Computed values

compound	space group	case	method	remark	result
In4C3	R-3m	-	r2SCAN	-	energy of formation 0.84 eV per atom
Cs2AuAs	Cmcm	+0.75% biaxial strain in the (001) plane	r2SCAN	-	volume 37.3 Å³ per atom
SnAlW3Nb3	R3, no. 146	-	r2SCAN	-	energy of formation -0.08 eV per atom
ZnAgPdHf	F-43m, no. 216	-	vdW-DF-cx	-	volume 16.4 Å³ per atom
Al3B2As5	Imm2, no. 44	at the lattice parameters of Ga3B2As5	r2SCAN	-	lowest optical phonon at the zone centre (negative if imaginary) 82.30 cm⁻¹
CaBa2Te3	P-3m1, no. 164	-	LDA	-	hole mass (harmonic mean over directions) 0.329 m_e; shear modulus (Hill average) 20.84 GPa; Young's modulus (Hill average) 52.81 GPa; elastic constant C11 62.85 GPa; elastic constant C12 20.51 GPa
Y3ZnCd2In6	C2/m	-	PBEsol	-	density of states within about 0.4 eV of the Fermi level 0.364 states/eV per atom; shear modulus (Hill average) 41.98 GPa; Young's modulus (Hill average) 104.4 GPa; highest zone-centre vibration of the computed cell 183.9 cm⁻¹; energy of mixing from YZnIn2 and YCdIn2 in the P4/mmm structure 2.989 meV/atom; Poisson's ratio (Hill average) 0.243
K3ClBr2	P-3m1	at 0.5 GPa	DD-RSH-CAM	-	computed smallest direct gap 8.012 eV
ordered ScSe0.5Te0.5	R-3m, no. 166	-	vdW-DF-cx	-	density of states within about 0.2 eV of the Fermi level 0.591 states/eV per atom; mean Fermi velocity 3.179 10⁵ m/s
CrC2	P6/mmm	-	r2SCAN	not the ground state	net moment 0.80 μB per atom
RuMnTe4	P2/m	-	rVV10	-	volume 26.0 Å³ per atom
AsSeCl	P3m1	+1.5% biaxial strain in the (0001) plane	HSE06+D3	-	lowest optical phonon at the zone centre (negative if imaginary) 76.70 cm⁻¹
Hg2Au2YMg	P-3m1, no. 164	-	HSE06	without LO-TO splitting	top optical phonon 227 cm⁻¹
RhPt2Sn	P4/mmm	-2.4% uniaxial strain along [110]	r2SCAN	without LO-TO splitting	top optical phonon 208 cm⁻¹
Fe2Ta2Te5Se	Pm	-	rVV10	-	energy of mixing from FeTaTe3 and FeTaSe3 in the P21/m structure 9.876 meV/atom; Poisson's ratio (Hill average) 0.251
Ir2PtCuAl2	C2	-	r2SCAN	-	volume 13.8 Å³ per atom
AlIn3N3As	Cm, no. 8	-	optB86b-vdW	doubtful: it includes the strain energy of another functional's geometry	energy of formation -0.23 eV per atom
ordered BaAgBiSe2.5S0.5	Pm, no. 6	-	SCAN+rVV10	doubtful: it includes the strain energy of another functional's geometry	energy of mixing from BaAgBiSe3 and BaAgBiS3 in the P21/m structure 2.721 meV/atom
ordered Al1.5Ga0.5S1.5Se1.5	R3, no. 146	-	HSE06	-	energy of formation -0.90 eV per atom
TiW2Sb	P42/mmc	-	PBEsol	-	volume 16.4 Å³ per atom
ordered CdSe0.5Te0.5	P4/mmm, no. 123	-	LDA	-	energy of formation -0.32 eV per atom
rubidium hydrogen sulfide	Cmcm, no. 63	at 3 GPa, starting from the Ama2 structure	DD-r2SCANH	-	computed smallest direct gap 5.997 eV
AgLaSrSe3	C2/m, no. 12	-	PET-OMAD-S (machine-learned potential)	-	volume 27.3 Å³ per atom
ordered Mg0.2Zn0.8Se0.2Te0.8	R3m, no. 160	-	OFR2	-	volume 27.6 Å³ per atom